Calculated properties

crystal & method & remark & result \\
\hline
a single Ir adatom on Ir(111) with Bi in a quarter of its top layer & r2SCAN+rVV10 & the adatom is metastable, as it's lower once it enters or rearranges the surface; the added element's arrangement is assumed & distance to the nearest Ir atom (at its lowest site) 2.49 Å; height above the clean surface's outermost atom (at its lowest site) 0.83 Å; Bader charge (at its lowest site) -0.30 e; magnitude of its Hirshfeld spin moment (at its lowest site) 0.40 μB \\
single Ru adatom on a (1×1) Ir bilayer on Ru(0001) & r2SCAN+rVV10 & the program warned about an electronic state; functionals disagree on its spin; the added element's arrangement is assumed & distance to the nearest Ir atom (at the easiest hop's saddle) 2.39 Å; height above the clean surface's outermost atom (at the easiest hop's saddle) 1.90 Å; Bader charge (at the easiest hop's saddle) 0.37 e; magnitude of its Hirshfeld spin moment (at the easiest hop's saddle) 2.34 μB \\
lone Mo adatom on the Ir-alloyed Cu(111) surface, with Ir in 25% of top-layer sites & r2SCAN+rVV10 & the adatom is metastable, as it's lower once it enters or rearranges the surface; the added element's arrangement is assumed & distance to the nearest Ir atom (at its lowest site) 2.31 Å; height above the clean surface's outermost atom (at its lowest site) 1.94 Å; Bader charge (at its lowest site) 0.56 e; magnitude of its Hirshfeld spin moment (at its lowest site) 3.12 μB \\